- hexagonal Pd2Ge (space group P63/mmc), 6 GPa: PET-OMAD-S (machine-learned potential) cell volume per atom 14.1 A^3/atom
- hexagonal Ti3Ir3GeSi2 (space group P-62m): DFT-LDA formation enthalpy -0.89 eV atom⁻¹
- monoclinic ordered Sc0.25Al0.75N (space group Pm): HSE theoretical smallest valence-to-conduction band gap at the same k-point 5.066 eV
- tetragonal ordered Ge0.5Si0.5O2 (space group I41/amd): CHGNet 0.3.0 (machine-learned potential) cell volume per atom 9.5 A^3/atom
- monoclinic Tl3AsSe2S (space group Cm), [001] axis strained uniaxially by -0.8%: PET-OMAD-S (machine-learned potential) cell volume per atom 27.0 A^3/atom
- NbSe2, atomically thin sheet: RPBE electronic DOS in a window of about ±0.2 eV centered on the Fermi energy 0.928 states/eV per atom
- reidite (ZrSiO4) (space group I41/a), -2% biaxial strain in the (100) plane: WC theoretical band gap 4.22 eV; vs measured: unstrained ZrSiO4 (body-centred tetragonal, I41/amd): band gap = 6.5 eV (approximate)
- Sr2HfSnO6 (space group P4/m): B3LYP theoretical band gap 5.53 eV